Simulation summary

Compound	Space group	measured	Method	Remark	Result
MgV₂O₆ (magnesium metavanadate)	#12	formation enthalpy = -2208.3 kJ/mol (298 K)	PBEsol	-	ΔEf -2.53 eV atom⁻¹
barium strontium antimonide BaSr₂Sb₂	#164	-	PBEsol	without LO-TO splitting	highest phonon wavenumber at q = 0 (without LO–TO splitting) 127 cm^-1
cesium lithium bismuth chloride Cs₂LiBiCl₆	#225	-	PBEsol	-	average volume per atom 28.9 Å^3/atom
PbZn₄S₃Se₂	#12	-	PET-MAD-S 1.6 (machine-learned potential)	-	minimum optical phonon frequency ω_min at the Γ point (imaginary modes negative) -70.27 cm^-1